[ωB97X-D3(BJ)] gaseous BBr3(thf)⁻, doublet, in loosely held pieces, anion of: tribromo(tetrahydrofuran)boron: Hirshfeld charge of the boron atom = -0.11 e, Hirshfeld charge q(Br) per atom = -0.25 e, Hirshfeld atomic spin population of boron = 0.59, Hirshfeld spin on each Br = 0.11
[ωB97X-D3(BJ)] gaseous BMe⁺, doublet, cation of: methylboron: Hirshfeld charge of the boron atom = 0.67 e, Hirshfeld charge of the methyl ligand = 0.33 e, Hirshfeld atomic spin population of boron = 0.86, Hirshfeld spin population on the methyl ligand = 0.14
[ωB97X-D3(BJ)] gaseous BCl2⁻, singlet, anion of: boron dichloride: Hirshfeld charge of the boron atom = -0.36 e, Hirshfeld charge q(Cl) per atom = -0.32 e
[ωB97X-D3(BJ)] gaseous BH2(SMe)⁺, doublet, cation of: (methanethiolato)borane: Hirshfeld charge of the boron atom = 0.28 e, net Hirshfeld charge on each monatomic H ligand of the central B = 0.01 e, Hirshfeld charge on the methanethiolato ligand = 0.69 e, Hirshfeld atomic spin population of boron = 0.04, Hirshfeld spin population of each monatomic H ligand on the central B = 0.03, Hirshfeld spin population on the methanethiolato ligand = 0.90
[ωB97X-D3(BJ)] gaseous BBr2(SH)⁻, doublet, anion of: dibromo(sulfanyl)borane: Hirshfeld charge of the boron atom = -0.16 e, Hirshfeld charge q(Br) per atom = -0.29 e, total Hirshfeld charge of the mercapto group = -0.26 e, Hirshfeld atomic spin population of boron = 0.64, Hirshfeld spin on each Br = 0.11, Hirshfeld spin population on the sulfanyl ligand = 0.15
[ωB97X-D3(BJ)] gaseous BCl2(OSiMe3), name: dichloro(trimethylsiloxy)borane: Hirshfeld charge of the boron atom = 0.23 e, lowest Hirshfeld partial charge on any Cl atom = -0.09 e, highest Hirshfeld charge on any Cl atom = -0.08 e, Hirshfeld charge on the trimethylsiloxo ligand = -0.05 e
[ωB97X-D3(BJ)] gaseous BN, name: boron mononitride: Hirshfeld charge of the boron atom = 0.26 e, Hirshfeld charge of the nitrogen atom = -0.26 e, Hirshfeld atomic spin population of boron = 1.16, Hirshfeld atomic spin population of nitrogen = 0.84
[ωB97X-D3(BJ)] gaseous B(vinyl)3, name: trivinylborane: Hirshfeld charge of the boron atom = 0.16 e, Hirshfeld charge on each vinyl ligand = -0.05 e
[ωB97X-D3(BJ)] gaseous BMe2(NMe2), name: (dimethylamino)dimethylborane: Hirshfeld charge of the boron atom = 0.17 e, net charge on each methyl ligand from Hirshfeld population analysis = -0.08 e, Hirshfeld charge of the dimethylamido group = 0.00 e
[ωB97X-D3(BJ)] gaseous B(OH2)⁻, singlet, in loosely held pieces, anion of: aquaboron: Hirshfeld charge of the boron atom = -0.44 e
[ωB97X-D3(BJ)] gaseous BH(OEt)⁻, singlet, anion of: ethoxohydridoboron: Hirshfeld charge of the boron atom = -0.46 e, Hirshfeld (stockholder) charge of the terminal H directly attached to the central B = -0.16 e, Hirshfeld group charge q(OEt) = -0.38 e
[ωB97X-D3(BJ)] gaseous BCl2(acac)⁺, doublet, cation of: (acetylacetonato)dichloroborane: Hirshfeld charge of the boron atom = 0.22 e, Hirshfeld charge q(Cl) per atom = 0.14 e, total Hirshfeld charge of the acac fragment = 0.50 e, Hirshfeld atomic spin population of boron = 0.02, Hirshfeld spin on each Cl = 0.49, Hirshfeld spin population on the acetylacetonato ligand = 0.00
[ωB97X-D3(BJ)] gaseous B(NCO)3⁻, doublet, anion of: tris(isocyanato)borane: Hirshfeld charge of the boron atom = 0.14 e, Hirshfeld charge on each isocyanato ligand = -0.38 e, Hirshfeld atomic spin population of boron = 0.49, Hirshfeld spin population on each isocyanato ligand = 0.17
[ωB97X-D3(BJ)] gaseous BH(OH)2⁺, doublet, cation of: dihydroxyborane: Hirshfeld charge of the boron atom = 0.47 e, Hirshfeld (stockholder) charge of the terminal H directly attached to the central B = 0.19 e, Hirshfeld (stockholder) charge on each hydroxo group = 0.17 e, Hirshfeld atomic spin population of boron = 0.14, Hirshfeld spin population of the monatomic H ligand on the central B = 0.41, spin population on each coordinated hydroxide from Hirshfeld analysis = 0.22
[ωB97X-D3(BJ)] gaseous BMe2(O2CH)⁻, doublet, anion of: (formato)dimethylborane (remark: the ion is at best metastable): Hirshfeld charge of the boron atom = 0.11 e, net charge on each methyl ligand from Hirshfeld population analysis = -0.21 e, Hirshfeld charge on the formato ligand = -0.69 e, Hirshfeld atomic spin population of boron = 0.02, Hirshfeld spin on each CH₃ ligand = 0.02, Hirshfeld spin population on the formato ligand = 0.95
[ωB97X-D3(BJ)] gaseous BMeF, name: fluoro(methyl)boron: Hirshfeld charge of the boron atom = 0.17 e, Hirshfeld charge of the methyl ligand = -0.03 e, Hirshfeld charge of the fluorine atom = -0.14 e, Hirshfeld atomic spin population of boron = 0.77, Hirshfeld spin population on the methyl ligand = 0.14, Hirshfeld atomic spin population of fluorine = 0.09
[ωB97X-D3(BJ)] gaseous BEt2, name: diethylboron: Hirshfeld charge of the boron atom = 0.11 e, net Hirshfeld charge on each C2H5 ligand = -0.05 e, Hirshfeld atomic spin population of boron = 0.73, Hirshfeld spin population on each ethyl ligand = 0.13
[ωB97X-D3(BJ)] gaseous BBr3(OMe2)⁺, doublet, cation of: tribromo(dimethyl ether)boron: Hirshfeld charge of the boron atom = 0.09 e, lowest Hirshfeld partial charge on any Br atom = -0.01 e, highest Hirshfeld charge on any Br atom = 0.19 e, Hirshfeld charge on the dimethyl ether ligand = 0.53 e, Hirshfeld atomic spin population of boron = 0.02, minimum Hirshfeld atomic spin population ρs(Br) = 0.00
[ωB97X-D3(BJ)] gaseous BMe(OtBu)⁻, singlet, anion of: (tert-butoxo)(methyl)boron: Hirshfeld charge of the boron atom = -0.30 e, Hirshfeld charge of the methyl ligand = -0.30 e, Hirshfeld charge of the tert-butoxy group = -0.40 e
[ωB97X-D3(BJ)] gaseous BF2Br⁻, doublet, anion of: bromodifluoroborane (remark: the ion is at best metastable): Hirshfeld charge of the boron atom = -0.07 e, Hirshfeld charge q(F) per atom = -0.26 e, Hirshfeld charge of the bromine atom = -0.41 e, Hirshfeld atomic spin population of boron = 0.71, Hirshfeld spin on each F = 0.07, Hirshfeld atomic spin population of bromine = 0.14
[ωB97X-D3(BJ)] gaseous BCl2(dmp), name: dichloro(3-dimethylaminopropyl)borane: Hirshfeld charge of the boron atom = 0.07 e, Hirshfeld charge q(Cl) per atom = -0.18 e, Hirshfeld charge on the 3-dimethylaminopropyl ligand = 0.29 e
[ωB97X-D3(BJ)] gaseous BEt3, name: triethylborane: Hirshfeld charge of the boron atom = 0.19 e, net Hirshfeld charge on each C2H5 ligand = -0.06 e
[ωB97X-D3(BJ)] gaseous B(NH2), name: amidoboron: Hirshfeld charge of the boron atom = -0.05 e, net Hirshfeld charge on the amido (NH2) group = 0.05 e
[ωB97X-D3(BJ)] gaseous B(SMe)3⁻, doublet, anion of: tris(methanethiolato)borane (remark: the ion is at best metastable): Hirshfeld charge of the boron atom = -0.14 e, least positive Hirshfeld charge on one methanethiolato ligand = -0.29 e, most positive Hirshfeld charge on one methanethiolato ligand = -0.28 e, Hirshfeld atomic spin population of boron = 0.52, lowest Hirshfeld spin population on one methanethiolato ligand = 0.16, highest Hirshfeld spin population on one methanethiolato ligand = 0.17